Computed values

ωB97M-V/SMD//B3LYP-D4 run on oxidation of the Ge-Ge bond of cluster-model germanium, GeH(GeH3)(OH)-GeH3, by H2O2 with added F⁻ in water, one-step oxidation mechanism, with 3 additional explicit waters, etchant as a preformed complex at 1 M (remark: this method missed its lab check; ωB97M-V's barriers for Ge and SiGe are far above those from measured etch rates) finished: Gibbs energy barrier at 25 °C (largest rise from the reactants or any minimum reached first) = 148.9 kJ/mol, log10 of the Eyring rate per bond in s⁻¹ (25 °C, 1 mol/L of preassociated etchant) = -13.3
harmonic transition-state theory on rev-vdW-DF2 run on Ru(C2H5)Cl(CO)3* → RuCl(CO)3* + C2H5* on Al/Ru-terminated RuAl(110) (remark: this method missed its lab check on barriers) finished: log10 of the backward rate constant in s⁻¹ (300 °C, per site at unit coverages) = -2.8
RPBE//rev-vdW-DF2 run on decomposition of Al(CH3)2Cl* to Al(CH3)Cl* + CH3* on PF3-covered Al/Co-terminated CoAl(110) at 3.3 PF3/nm², slab cell with a surface area of 0.91 nm² (remark: an adsorbate has partly split; the reactant is unbound in this method, so this means little) finished: activation barrier from the adsorbed reactant = 0.16 eV
ωB97M-V/C-PCM//B3LYP-D4 run on HF2⁻ attack, with NH4⁺, on the Si-Si bond of SiHF-Si in water, at an edge site of a ten-atom Si cluster capped with H that models a Si(100) surface, reactants plus 3 explicit H2O, preformed etchant complex conc. 1 M, associative mechanism (remark: this method missed its lab check) finished: Gibbs energy of the reactant complex relative to the separated reactants (25 °C) = 30.2 kJ/mol, Gibbs energy of the first transition state relative to the separated reactants (Si-F forms and H transfer, 25 °C) = 36.0 kJ/mol, Gibbs energy of the first intermediate relative to the separated reactants (adduct, 25 °C) = 22.7 kJ/mol, Gibbs energy of the second intermediate relative to the separated reactants (with the bond broken and a new group on the center, 25 °C) = 63.3 kJ/mol, Gibbs energy of the third transition state relative to the separated reactants (Si-O forms and H transfer, 25 °C) = 65.8 kJ/mol, Gibbs energy of the product complex relative to the separated reactants (25 °C) = -84.8 kJ/mol